Task: estimate the r²SCAN+rVV10 result for Ag9O2F14 (P1, No. 1).
Answer: μ_0M 0.034 T

Q: What does r²SCAN+U+rVV10 give for K6Co3Cl14 (P1)?
A: The μ_0M is 0.093 T.

Q: What does DFT-r2SCAN give for Cu2GaRuO4 (P-3m1, No. 164)?
A: The μ_0M is 0.13 T.

Task: estimate the r²SCAN+rVV10 result for K2NpSnBr8 (P2/m).
Answer: μ_0M 0.079 T

Q: What does DFT-r2SCAN give for NaPuWMoO8 (I-4, No. 82)?
A: The μ_0M is 0.37 T.

Task: estimate the DFT-r2SCAN result for VCrFeGa (F-43m, No. 216).
Answer: μ_0M 0.81 T and spin polarization ratio at the Fermi level -3 %

Task: estimate the r²SCAN+rVV10 result for CsUS2 (P63/mmc, No. 194).
Answer: μ_0M 0.29 T and spin polarization ratio at the Fermi level 100 %

Q: What does r²SCAN+U give for CaNi2(O2)(PO4)2 (Fddd, No. 70)?
A: The μ_0M is 0.14 T and the spin polarization ratio at the Fermi level is 100 %.

Task: estimate the DFT-r2SCAN result for La4FeZn3 (P4/mmm, No. 123).
Answer: μ_0M 0.13 T and spin polarization ratio at the Fermi level -14 %

Q: What does r²SCAN+U give for K2CuZnF6 (P4/mbm, No. 127)?
A: The μ_0M is 0.088 T.

Q: What does r²SCAN+rVV10 give for FeO(O2)(SO4) (P-1, No. 2)?
A: The μ_0M is 0.20 T and the spin polarization ratio at the Fermi level is 100 %.